[GGA-PBEsol] α-cristobalite SiO2(101) with 4.9 single silanols per nm², band of the Hf-N stretch of NH2 bonded to Hf and N (mixed with the skeletal bend at NH bonded to Hf and N; one mode per cell) at the reacting site after the step O-HfCl3* + N2H4 → O-HfCl2(NHNH2)* + HCl (earlier: HfCl4 binds at O-H and loses Cl as HCl), 1.6 nm² cell (remark: such values missed their lab check in r2SCAN+rVV10; the product may have lower forms; less sure, as it couples to atoms that were held): harmonic normal-mode frequency = 357 cm⁻¹
[harmonic transition-state theory on RPBE//rev-vdW-DF2] SiBr₃Cl_ads → SiBr₂Cl_ads + Br_ads on silicon-terminated tetragonal MoSi₂(112): log10 of the backward rate constant in site⁻¹ s⁻¹ at 300 °C and unit coverages = -6.5, log10 γ at 300 °C, γ = reaction probability per gas-surface collision = -12.7
[ωB97M-V//ωB97X-D3(BJ)] the gas-phase dissociation ZnF(OH)⁺ → ZnF⁺ + OH (remark: not checked against measurements): dissociation energy (T = 0 K) = 2.13 eV
[r2SCAN+rVV10] bilayer of WSSe (Se-W-S from the bottom) on WSe2 sliding from AbA BcB to AbA CaC stacking, stacking sequence read from the bottom up, capital letters denote anions, lattice-matched by strain (remark: not checked against measurements): lattice constant a = 3.268 Å, in-plane biaxial strain of the WSe₂ layer = -1.06 %, biaxial strain of the WSSe (Se-W-S from the bottom) layer = 0.97 %, magnitude of the electrostatic potential step across a lone WSSe layer on this lattice = 0.706 V, change in the electrostatic potential jump, upper minus lower vacuum = 81.8 mV, switchable 2D polarization (half the absolute change in out-of-plane dipole moment per unit area) = 0.362 pC/m
[PBE0-D3(BJ)//ωB97X-D3(BJ)] gas-phase dissociative electron attachment e⁻ + NEt2 → NEt + C2H5⁻, parent molecule: diethylaminyl radical (remark: not checked against measurements): 0 K thermochemical threshold energy = 3.47 eV
[r2SCAN meta-GGA] amorphous phase of InGaZnO₄ (3 K/ps quench), O atom (bonded to 3 Ga; 3.55 Å from the defect) at an O vacancy holding one H (charge -1; as H on metal; the missing O was bonded to 1 Ga and 3 Zn; nearest metals Zn at 2.0 Å, Ga at 2.0 Å, In at 2.1 Å, Zn at 2.8 Å and Ga at 2.9 Å) (remark: not checked against measurements; a learned potential made the glass; metals trap two of the electrons, and in HSE06 such forms are almost never as stable as charge +1; without the cell's charged background, about 0.2 eV higher per unit of positive charge; with the core hole its sign may differ): initial-state O 1s core-level binding energy shift relative to the O average in the defect-free film = -0.03 eV, initial-state chemical shift of the O 1s XPS binding energy from the same atom's defect-free value = -0.37 eV
[HISS] wurtzite GaN, Ca atom occupying a Ga lattice site (Ca_{Ga}), total magnetization (μB): 1 for q = 0, 0 for q = -1 (remark: such barriers missed their lab check, and real ones can be far lower): classical electron-capture energy barrier from the crossing of the configuration-coordinate curves, initial charge 0 = 2.01 eV, Marcus-theory energy barrier to electron capture, initial charge 0 = 2.13 eV, ΔEb for h⁺ capture (Marcus), initial charge state -1 = 0.01 eV
[PBE0-D3(BJ)//ωB97X-D3(BJ)] ionizing collision of an electron with a free FSO₃H molecule producing SO₂(OH) + F⁺ + 2e, parent molecule: fluorosulfonic acid (remark: not checked against measurements): 0 K thermochemical threshold energy = 21.84 eV
[a collision-limit estimate on ωB97M-V//PBE0-D3(BJ)] the gas-phase reaction BCl3(NHMe2) → BCl3 + HNMe2 (remark: not checked against measurements): log₁₀ of the upper-bound high-pressure-limit rate coefficient in s⁻¹ at 200 °C = 4.1, log₁₀ of the upper-bound high-pressure-limit rate coefficient in s⁻¹ at 300 °C = 6.6, log₁₀ of the upper-bound high-pressure-limit rate coefficient in s⁻¹ at 400 °C = 8.4
[ωB97M-V/SMD//B3LYP-D4] the aqueous cleavage of the Ge-Si bond of Ge(OH)3-SiH3 (a cluster model of SiGe) by water, 3 further explicit waters, in pure water, associative path (remark: this method missed its lab check): electronic energy ΔE of the product complex referenced to the free reactants = -44.9 kJ mol⁻¹
[HSE06 hybrid DFT] beta-Si₃N₄ (space group P6₃/m), Au atom occupying a Si lattice site (Au_{Si}), charge +1, spin 1, about C1 symmetry, nucleus: N with 3 Si at 1.76 to 1.77 Å, 2.5 Å from the atom with the most spin: ¹⁴N HFC principal value Aii (lowest in magnitude) = 1.43 MHz, principal component of A(¹⁴N) with the second-largest magnitude = 1.58 MHz, principal ¹⁴N hyperfine coupling constant of largest magnitude = 20.4 MHz, part of the ¹⁴N hyperfine constant a_iso due to core-electron spin polarization = -6.26 MHz
[ωB97M-V/C-PCM//B3LYP-D4] the aqueous cleavage of the Si-N bond of Si(OH)2-NH in the ring Si(OH)2NH(SiH2NH) (a cluster model of silicon nitride) by HF2⁻, 3 further explicit waters, etchant at 1 mol/L, associative path (remark: this method missed its lab check; ωB97M-V's Si-N barriers are far below those from measured etch rates): ΔG‡(25 °C, largest rise from reactants or any earlier minimum) = 50.3 kJ mol⁻¹, log10 of the Eyring rate constant per bond (s⁻¹) at 25 °C and 1 M etchant = 4.0